Calculated properties

| formula | space group | system | functional | remark | result |
|---|---|---|---|---|---|
| lithium tin bismuth telluride (LiSn3BiTe5) | No. 160 | (11-20) slab, 8.8 Å thin film | LAK | - | VBM depth below vacuum 4.6 eV |
| D019 Ti3In | No. 194 | - | WC | - | electronic density of states near the Fermi level (within about 0.4 eV) 1.298 states/eV per atom |
| titanium palladium nickel silicide (Ti2PdNiSi4) | No. 6 | substitutional Zr impurity at the Ti site (ZrTi) (7-fold site), site fraction 1/8 | GGA-PBEsol | - | substitutional energy -0.3 eV |
| RhZn | Pm-3m | (110) surface, 6.3 Å film | PBEsol+DMFT | - | largest screened d-shell local moment in the paramagnetic phase 0.137 Bohr magnetons; instantaneous d-shell moment (maximum over sites) 1.089 Bohr magnetons; quasiparticle mass enhancement 1/Z 1.261 |
| Pt-Pd compound Pt4Pd3 | No. 71 | - | GGA-PBEsol | - | volume 15 Å^3/atom |
| ordered Mg0.375Cd0.25Zn0.375S | No. 6 | substitutional Ga impurity at the Mg site (GaMg) (site 3 of 3), site fraction 1/6 | HSE06 | doubtful: it includes the strain energy of another functional's geometry | substitutional energy 3.1 eV |
| magnesium yttrium platinum silicide (Mg3Y3PtSi2) | No. 157 | substitutional Zn impurity at the Si site (ZnSi), site fraction 1/12 | PET-OMAD-S (machine-learned potential) | - | substitutional energy 1.4 eV |
| LaYOs4 | F-43m | Sr substituting for Y, 1 in 4 | HSE06 | - | substitutional energy 2.1 eV |
| copper oxide (CuO) | No. 87 | - | HSE06 | - | electronic density of states near the Fermi level (within about 0.4 eV) 0.405 states/eV per atom |
| barium magnesium germanide (BaMg2Ge2) | No. 139 | (100) slab, 6.9 Å thin film | rVV10 | - | electron work function 3.7 eV |
| Fe-Pt-Ni compound Fe5Pt3Ni2 | No. 123 | substitutional Pd impurity at the Ni site (PdNi), x_Pd = 25% | GGA-PBEsol | - | highest spin moment of any atom 2.831 Bohr magnetons |
| Rh4NiZnIn2 | P4/mmm | Sn substituting for In (site 2 of 2), 25% Sn | PBEsol+DMFT | - | largest screened d-shell local moment in the paramagnetic phase 0.786 Bohr magnetons; instantaneous d-shell moment (maximum over sites) 1.142 Bohr magnetons |